[rev-vdW-DF2] clean AlN(10-10), band of the bend of NH bonded to three Al (2 modes per cell) at the reacting site after the step N2H4(g) → N2H3* + H* (at two bonded surface atoms (bare Al and bare N)), simulation cell of 1.2 nm² (remark: the product may have lower forms): intensity-weighted mean harmonic frequency = 870 cm-1
[rev-vdW-DF2] Au_6/graphene, most favorable adsorption geometry found, cluster unreacted with the surface (remark: the same calculation in r2SCAN+rVV10 missed its lab check; a larger cell may hold a lower, longer shape): energy to remove one atom from the cluster as an isolated adatom = 2.89 eV